Calculated properties

crystal & space group & case & theory & remark & result \\
\hline
indium gallium nitride (InGaN2) & I-42d & +1% biaxial (001) strain at constant perpendicular cell length & DFT-r2SCAN & - & mean distance to the nearest neighbour 2.025 Å; shortest distance from Ga to its first shell of neighbours 1.974 Å; longest distance from Ga to its first shell of neighbours 1.974 Å \\
Mg2ScPd3 & P4/mmm & +3% uniaxial strain along [110], other dimensions held & DFT-r2SCAN & - & mean distance to the nearest neighbour 2.771 Å; shortest distance from Sc to its first shell of neighbours 2.791 Å; longest distance from Sc to its first shell of neighbours 2.848 Å \\
wolframite indium tantalate & P2/c & +6.75% shear, axes [100] and [010] & DFT-r2SCAN & - & mean distance to the nearest neighbour 1.952 Å; shortest distance from In to its first shell of neighbours 2.091 Å; longest distance from In to its first shell of neighbours 2.343 Å \\
NbSn3S2Se6 & P3m1 & on the lattice of NbMo3S2Se6 & r2SCAN+D3(BJ) & - & mean distance to the nearest neighbour 2.601 Å; mean distance from the Sn site to its 6 nearest neighbours 2.634 Å \\
Ba-Ca-Cd-Ag compound BaCaCd2Ag2 & P-3m1 & in the unit cell of BaCaAu2Ag2 & DFT-r2SCAN & - & mean distance to the nearest neighbour 2.972 Å; mean distance from the Cd site to its 10 nearest neighbours 3.177 Å \\
bismuth oxyselenide (Bi2O2Se) & I4/mmm & +3% biaxial (100) strain at constant perpendicular cell length & DFT-HSE06 & - & mean distance to the nearest neighbour 2.527 Å; shortest distance from O to its first shell of neighbours 2.317 Å; longest distance from O to its first shell of neighbours 2.348 Å \\
B19 TiPd & Pmma & +3.38% shear, axes [001] and [100] & DFT-r2SCAN & - & mean distance to the nearest neighbour 2.705 Å; shortest distance from Ti to its first shell of neighbours 2.705 Å; longest distance from Ti to its first shell of neighbours 3.106 Å \\
W4V2CN5 & P3m1 & in the unit cell of Nb4V2CN5 & DFT-r2SCAN & - & mean distance to the nearest neighbour 2.157 Å; mean distance from the W site to its 6 nearest neighbours 2.174 Å \\
YZrF6 & Fm-3m & on the lattice of ScZrF6 & DFT-r2SCAN & - & mean distance to the nearest neighbour 2.032 Å; mean distance from the Y site to its 6 nearest neighbours 2.101 Å \\
In4S4TeSe & Imm2 & +3% shear strain between [010] and [001] & DFT-r2SCAN & - & mean distance to the nearest neighbour 2.511 Å; shortest distance from Se to its first shell of neighbours 2.535 Å; longest distance from Se to its first shell of neighbours 2.535 Å \\
AgCd2Ga & R3m & on the lattice of AgZn2Ga & DFT-r2SCAN & - & mean distance to the nearest neighbour 2.723 Å; mean distance from the Cd site to its 12 nearest neighbours 2.824 Å \\
BaSrAg4Ge2Si2 & Amm2 & +4.5% biaxial (001) strain at constant perpendicular cell length & DFT-r2SCAN & - & mean distance to the nearest neighbour 2.756 Å; shortest distance from Ba to its first shell of neighbours 3.525 Å; longest distance from Ba to its first shell of neighbours 3.603 Å \\
L12 CrPd3 & - & +6.75% shear, axes [110] and [001] & DFT-r2SCAN & not the ground state & mean distance to the nearest neighbour 2.686 Å; shortest distance from Cr to its first shell of neighbours 2.686 Å; longest distance from Cr to its first shell of neighbours 2.818 Å \\
magnesium scandium oxide (MgSc3O) & Pm-3m & +1.5% shear, axes [110] and [001] & DFT-r2SCAN & - & mean distance to the nearest neighbour 2.422 Å; shortest distance from Sc to its first shell of neighbours 2.240 Å; longest distance from Sc to its first shell of neighbours 2.240 Å \\
Y2S2Se & Immm & on the lattice of Sc2S2Se & DFT-r2SCAN & - & mean distance to the nearest neighbour 2.594 Å; mean distance from the Y site to its 6 nearest neighbours 2.647 Å \\
scandium aluminum silicide (ScAlSi) & I4/mmm & in the unit cell of ScAlGe & DFT-r2SCAN & - & mean distance to the nearest neighbour 2.727 Å; mean distance from the Si site to its 9 nearest neighbours 2.765 Å \\
Ta-Pt compound TaPt5 & C2/m & +3% biaxial (001) strain at constant perpendicular cell length & DFT-r2SCAN & - & mean distance to the nearest neighbour 2.778 Å; shortest distance from Pt to its first shell of neighbours 2.757 Å; longest distance from Pt to its first shell of neighbours 3.006 Å \\
SrCaZnAs2 & Cmc21 & +1.6% biaxial strain in the (100) plane, other dimensions held & DFT-HSE06 & - & mean distance to the nearest neighbour 2.777 Å; shortest distance from As to its first shell of neighbours 2.551 Å; longest distance from As to its first shell of neighbours 3.235 Å \\
Ga2In2AlN5 & R-3m & on the lattice of Sc2In2AlN5 & DFT-HSE06 & - & mean distance to the nearest neighbour 2.213 Å; mean distance from the Ga site to its 6 nearest neighbours 2.198 Å \\
TeSe2 & C2 & +1.6% uniaxial strain along [010], other dimensions held & HSE06+D3 & - & mean distance to the nearest neighbour 2.441 Å; shortest distance from Se to its first shell of neighbours 2.381 Å; longest distance from Se to its first shell of neighbours 2.560 Å \\
spinel MgV2O4 & Fd-3m & +3% biaxial strain in the (001) plane, other dimensions held & DFT-r2SCAN & not the ground state & mean distance to the nearest neighbour 2.021 Å; shortest distance from Mg to its first shell of neighbours 2.014 Å; longest distance from Mg to its first shell of neighbours 2.014 Å \\
Pb6SiO8 & F-43m & in the unit cell of Sn6SiO8 & DFT-HSE06 & - & mean distance to the nearest neighbour 1.985 Å; mean distance from the Pb site to its 2 nearest neighbours 2.160 Å \\
BeAl2Te3Se & P1 & uniaxially strained by +3% along [100], zero transverse strain & DFT-r2SCAN & - & mean distance to the nearest neighbour 2.430 Å; shortest distance from Te to its first shell of neighbours 2.494 Å; longest distance from Te to its first shell of neighbours 2.663 Å \\
Hf4CN3 & Cmmm & in the unit cell of Ti4CN3 & DFT-r2SCAN & - & mean distance to the nearest neighbour 2.123 Å; mean distance from the Hf site to its 6 nearest neighbours 2.128 Å \\